At the r²SCAN level, Li2CaBr4 (space group C2/m, No. 12) shows a heat of formation of -1.96 eV per atom. According to r²SCAN, TiNi5Pt5ZnAl8 (space group I-4, No. 82) has a heat of formation of -0.79 eV per atom. According to r²SCAN, GdZr6NbO16 (space group P1, No. 1) has a heat of formation of -3.62 eV per atom. According to r²SCAN, Nd2PdO4 (space group P21/c, No. 14) (no spin) has a heat of formation of -2.80 eV per atom. At the HSE06 level, Ga13SbAs7P7 (space group R3, No. 146) shows a heat of formation of -0.36 eV per atom. At the r²SCAN level, Co2NiGe7 (space group I4/mmm) shows a heat of formation of 0.06 eV per atom. At the r²SCAN level, eta-carbide Mo6Ni6C shows a heat of formation of -0.08 eV per atom. According to r²SCAN, MgMn6Sn4Si2 (space group P6/mmm) has a heat of formation of -0.12 eV per atom. At the r²SCAN level, V3Ni9Cu4 (space group P21/m, No. 11) shows a heat of formation of -0.14 eV per atom. According to r²SCAN, W3ReGa (space group P4/nmm, No. 129) has a heat of formation of -0.05 eV per atom. At the r²SCAN level, CsPd4AlGe2 (space group P4/mmm, No. 123) shows a heat of formation of -0.44 eV per atom. According to r2SCAN+rVV10, KGaO2 (space group R-3m, No. 166) has a heat of formation of -1.97 eV per atom.